rhombohedral PbZn4SeTe4 (space group R3m) (constrained to the CdZn4SeTe4 lattice) was studied in DFT-r2SCAN, where its calculated smallest direct gap equals 1.074 eV.
BaSrSn (space group F-43m) was studied in HSE12, where its calculated smallest direct gap equals 0.867 eV and its hole mass (harmonic mean over directions) equals 0.549 m_e.